DFT results

With PBEsol, we obtain for the (11-20) surface plane of In5PAsSb3 [R3m] (6.7 Å film) an ionization energy of 4.8 eV.

Calculations on a (001)-oriented slab of LiBr (about 14 Å thick, with Ag for the outermost Li) with PBEsol yield an ionization energy of 4.9 eV.

Calculations on the (010) surface of HfZrO4 [Pc] (15.7 Å film) with PBE yield an ionization energy of 7.4 eV.

Calculations on the (11-20) surface plane of Zn2AsBr [R3m] (8.1 Å film) with WC yield an ionization energy of 5.3 eV.

Calculations on an isolated sheet of MoS2 with HSE06 yield an ionization energy of 6.3 eV.

With PBEsol+D3(BJ), we obtain for an isolated sheet of Bi3Sb3Se5S4 an ionization energy of 5.7 eV.

With vdW-DF-C09, we obtain for the (110) surface plane of YScN2 [P4/mmm] (7.0 Å film) an ionization energy of 3.0 eV.

With HSE06@PBE, we obtain for the (100) surface plane of HfGeO4 [Cmmm] (6.6 Å film) an ionization energy of 9.3 eV.

With PBE, we obtain for the (100) surface plane of Zn4HgSe4Te [Imm2] (4.2 Å film) an ionization energy of 5.5 eV.

Calculations on the (110) surface plane of zinc-blende CdSe (4.3 Å film) with HSE06@PBE yield an ionization energy of 6.3 eV. As measured, CdSe (wurtzite, P63mc) has an ionisation energy of 6.62 eV ((110) face, photothreshold).

Calculations on a sheet of Sc3BiSb4Se4Te8 with HSE06 (remark: doubtful) yield an ionization energy of 5.7 eV.

Calculations on the (11-20) surface plane of Ga2NAs [P3m1] (3.6 Å film) with r²SCAN+rVV10 yield an ionization energy of 5.5 eV.

With PBEsol, we obtain for the (10-11) surface plane of R8 Si (15.0 Å film, hydrogen-capped) an ionization energy of 4.1 eV.

Calculations on the (11-20) surface plane of Al2In3P4As [R3m] (8.1 Å film) with LDA yield an ionization energy of 5.6 eV.

Calculations on the (010) surface plane of GeSe2 [Fdd2] (10.1 Å film) with r2SCAN yield an ionization energy of 6.1 eV.

With SCAN, we obtain for the (10-10) surface plane of wurtzite BP [P63mc] (11.0 Å film) an ionization energy of 5.2 eV.

With HSE06@PBE, we obtain for the (11-20) surface of wurtzite MgO [P63mc] (6.6 Å film) an ionization energy of 7.0 eV. Measurements on MgO (Fm-3m) find an ionisation energy of 6.7 eV (MIES).

With HSE06@PBE, we obtain for the (0001) surface plane of α-quartz SiO2 [P3221] (5.4 Å film) an ionization energy of 9.6 eV. As measured, SiO2 (amorphous) has an ionisation energy of 9.4 eV.

Calculations on the (11-20) surface of 4H-ZnS [P63mc] (3.8 Å film) with r2SCAN yield an ionization energy of 6.4 eV. In experiments on ZnS (phase not stated), the ionisation energy is 7.6 eV.

With PBE, we obtain for the (11-20) surface plane of wurtzite AlN (9.4 Å film) an ionization energy of 5.8 eV. Experiment gives AlN (P63mc) an ionisation energy of 9.5 eV (air-exposed epitaxial film, unchanged after sputter and anneal, synchrotron ARUPS).

With PBE, we obtain for the (11-20) surface of CdZnTe2 [P3m1] (6.8 Å film) an ionization energy of 5.5 eV.

Calculations on an isolated sheet of Sb2Se2Te [R-3m] (1 layer) with PBE+D4 yield an ionization energy of 5.4 eV.

Calculations on a sheet of 4H-SnSe2 [P63mc] (1 layer) with HSE06 yield an ionization energy of 6.5 eV.

With LDA, we obtain for an isolated sheet of InSe [R3m] (2 layers) an ionization energy of 5.7 eV.

Calculations on the (11-20) surface plane of CdPbSSe [R3m] (6.2 Å film) with PBE yield an ionization energy of 5.2 eV.

Calculations on the (10-11) surface plane of GeS2 [P3221] (8.0 Å film) with r2SCAN yield an ionization energy of 6.5 eV.

With PBE, we obtain for an isolated sheet of GeTe an ionization energy of 4.3 eV.

Calculations on the (100) surface of orthorhombic LaInO3 [Pnma] (11.9 Å film) with PBEsol yield an ionization energy of 5.8 eV.

Calculations on the (100) surface plane of SnTiSr2O6 [I4/m] (8.4 Å film) with PBE yield an ionization energy of 6.3 eV.

With PBEsol, we obtain for the (100) surface of KLaTiO4 [P4/nmm] (5.7 Å film) an ionization energy of 4.3 eV.

Calculations on the (100) surface plane of TeSe5 [C2] (15.8 Å film) with PBEsol yield an ionization energy of 5.5 eV.

Calculations on an isolated sheet of GaInAl2TeSe3 [Cm] (4 layers) with PBE+D3(BJ) (remark: doubtful) yield an ionization energy of 5.6 eV.